Simulation summary

HfO2 in the polar orthorhombic Pca2_1 structure with S substituted on 3.12% of the anion sites, fully relaxed Hf32O62S2 supercell; r2SCAN+rVV10; average transverse effective charge Z*T of Hf 5.21 e; average transverse effective charge Z*T of O -2.63 e; average transverse effective charge Z*T of S -1.89 e